First-principles data

crystal  symmetry  case  method  result
TiSiC2  R3m  -  rev-vdW-DF2  electronic density of states near the Fermi level (within about 0.2 eV) 0.412 states/eV per atom
Ti6CoS2  P-62m  shear strain of +5.4% between the [0001] and [1-100] directions  PBEsol+DMFT  maximum PM-phase persistent d-shell moment 0.161 μ_B; largest instantaneous d-electron local moment 1.630 μ_B; quasiparticle mass enhancement 1.219
Rb2CaPbBr6  Fm-3m  using the Cs2CaPbBr6 cell parameters  vdW-DF-cx  hole effective mass mh* harmonically averaged over directions 1.206 m_0
CaBAsO5  P3121  on the lattice of CaBPO5  r²SCAN  electron effective mass 0.58 m_0